Within r²SCAN, Al7O9N (space group C2/m) is found to have a bulk modulus K of 204 GPa.
Gd₁₆Si₇O₃₆(AsO₄) (space group P1) was studied in r²SCAN (remark: the magnetic order is undecided), where its largest local moment equals 6.89 Bohr magnetons, its μ_0M_s equals 0.21 T and its energy of the lowest non-ferromagnetic order relative to the ferromagnetic state equals -2 meV per magnetic atom.
Ni₈CrNb₁₅O₄₈ (space group P1) was studied in r²SCAN+U, where its average volume per atom equals 11.1 Å³ per atom.
The (170) surface of CaAcGe3 (space group Cmcm) was studied in r²SCAN, where its work function Φ equals 3.48 eV.
Within r²SCAN, B33 TiNi (0 1 0) (space group Cmcm) (spin-restricted) is found to have a surface energy γ of 1.87 J m⁻².
Sc₂Nb₃Si₄ (space group P2₁/c) was studied in r²SCAN, where its modulus of rigidity (G) equals 103 GPa and its modulus of elasticity equals 254 GPa.
Within r²SCAN, Ba₂Ca₂MgSi₂N₆ (space group C2/c) is found to have a decomposition energy ΔE_d (compound minus competing phases) of 29 meV atom⁻¹.
Lu₂O₂Se (space group P3̄m1) was studied in HSE, where its computed band gap equals 3.06 eV.
Within r²SCAN, ScPd₂Sb (3 3 1) (space group Fm3̄m) is found to have a surface energy γ of 1.04 J m⁻².
Ti₃Hg₂B₄ (0001) (space group P3̄m1) was studied in r²SCAN, where its surface energy γ equals 0.92 J m⁻².
Sr₅In (space group P2₁/c) was studied in r²SCAN, where its bulk modulus K equals 14 GPa.
BiAl₂O₃F₃ (space group P6₃cm) (scheme: MBD-FI, parts: layers) was studied in HSE06+TS (on r²SCAN+D4's structures), where its exfoliation energy per unit area (HSE06+TS-vdW) equals 64.4 meV/Å^2.
Within r²SCAN, NiCo₄Te₁₀ (space group C2/m) is found to have an average volume per atom of 23.4 Å³ per atom.
Within r²SCAN+rVV10, Na₂LaInPb₄ (space group I4/mmm) is found to have a bulk modulus K of 37 GPa.
Mg18Mo18N35 (space group P3m1) (no spin) was studied in r²SCAN, where its formation enthalpy equals -1.04 eV per atom.
NaIn₂VN₄ (space group P3₁21) was studied in a learned potential, on a structure that the potential relaxed and DFT didn't, where its equilibrium volume V_0 from ML force field relaxation only (no DFT relaxation) equals 14.22 Å³ per atom, its MLIP formation energy (MLIP-relaxed structure, no DFT relaxation) equals -0.228 eV per atom and its ML-potential decomposition energy (negative if stable, structure relaxed by the potential and not by DFT) equals 134 meV atom⁻¹.
Within r²SCAN, LiSrCaMg2AlN4 (space group P2/m) is found to have a formation enthalpy of -1.04 eV per atom.
ordered Hg₀.₅Cd₀.₅ (space group P6₃/mmc) was studied in r²SCAN+rVV10, where its ρ_calc equals 11.54 g/cm3, its decomposition energy ΔE_d (compound minus competing phases) equals 16 meV atom⁻¹, its energy of cohesion equals 1.03 eV per atom and its electronic density of states at the Fermi level N(E_F) equals 0.29 per eV per atom.
Within r²SCAN, the (110) surface of ZrSiO4 (space group I41/amd) is found to have a surface energy γ of 1.41 J m⁻².
Within r²SCAN, Sc₂Hf₃Co₃Cu₂Sn₂Sb₃ (112̄0) (space group R3m) (spin-restricted) is found to have an ionization potential of 4.15 eV.
Sr6Pb12(OH)4S15Br2 (space group C2/m) was studied in DD-r²SCANH with spin-orbit coupling, where its computed band gap equals 1.24 eV.
Within HSE, BaZn3O4 (space group I-42m) is found to have a computed lowest direct bandgap of 2.82 eV and a computed E_g^SOC of 2.67 eV.
W₄PoO₁₅ (space group P1̄) was studied in r²SCAN+U, where its bulk modulus K equals 60 GPa.
Within r²SCAN, Pd4ZnAlI (space group P4/mmm) is found to have a modulus of rigidity (G) of 23 GPa and a modulus of elasticity of 62 GPa.
Within r²SCAN, BiAlTeO₆ (space group P3̄1c) is found to have a computed band gap of 3.00 eV.
Within HSE, NaSb2F9 (space group P3c1) is found to have a computed band gap of 5.69 eV.
Within r²SCAN, the (111) surface of LiTa3Os4 (space group I41/amd) is found to have a surface energy γ of 3.32 J m⁻².
Within r²SCAN+U, LiNi₈Ga₃O₁₆ (space group Pm) is found to have a modulus of rigidity (G) of 70 GPa and a modulus of elasticity of 187 GPa.
Measurements on TiO2 (anatase, I41/amd) find a smallest direct gap of 3.5 eV. TiO₂ (space group Pbca) was studied in HSE, where its computed lowest direct bandgap equals 3.69 eV.
Within band alignment (HSE06, as a correction to r²SCAN+rVV10), MoSe₂ (0001) (space group P6̄m2) (against: water) is found to have a HSE06 driving force for photocatalytic H₂ evolution at pH 7 of 0.15 eV, a HSE06 driving force for water oxidation at pH 7 of 0.29 eV and a limiting overpotential available for splitting neutral water on the most stable crystal face at the HSE06 level of 0.15 eV.
Within r²SCAN, MgNi₇Ti₄O₁₆ (112̄3) (space group R3̄m) (remark: may be polar) is found to have a surface energy γ of 1.74 J m⁻².
Y₅Ni₁₀Al₂ (space group Imm2) (compare: mixture) was studied in LDA, where its V_0 (LDA) equals 15.27 Å³ per atom and its formation energy in the local density approximation equals -0.481 eV per atom.